{"formula": "adsorbed Ir monomer on Cu(111) stretched biaxially by 3%", "xc": "transition-state theory on PBEsol with r²SCAN+rVV10's prefactor", "remark": "not checked against measurements; functionals disagree on its spin; only a scale, as the barrier is under 3 kT", "adatom hop rate per path along the easy diffusion direction at 100 °C [s⁻¹]": 1.1e+11, "adatom hop rate per path along the easy diffusion direction at 250 °C [s⁻¹]": 2.4e+11, "adatom hop rate per path along the easy diffusion direction at 400 °C [s⁻¹]": 3.7e+11}